indium monophosphide (F-43m, no. 216), Frank partial of interstitial type, b = 1/3⟨111⟩, line direction ⟨110⟩, stacking fault on (111), lowest-energy core structure found, dislocation dipole array with core separation 21 Å by r2SCAN (remark: not checked against measurements) -> lowest change in an atom's Voronoi volume from the bulk (at the In core) -9.2 %, highest change in an atom's Voronoi volume from the bulk (at the In core) 10.2 %
boron monoarsenide (F-43m, no. 216), Frank partial of interstitial type, Burgers vector 1/3⟨111⟩, line along ⟨110⟩, fault plane (111), core structure: 5/7 ring, with every atom fourfold, dipole array with cores 17 Å apart by r2SCAN (remark: not checked against measurements) -> lowest change in an atom's Voronoi volume from the bulk (at the As core) -12.6 %, highest change in an atom's Voronoi volume from the bulk (at the As core) 18.5 %